compound	symmetry	system	functional	smallest bond length r(N–O) at the defect centre [angstrom]	⟨d(Si–O)⟩ over 3 O neighbors of the defect Si [angstrom]	net spin magnetic moment [μB]
monoclinic HfO2	P2_1/c, monoclinic	Si replacing Hf paired with N at an interstitial site, q = +1, point group C1	DFT-r2SCAN	1.416	1.636	0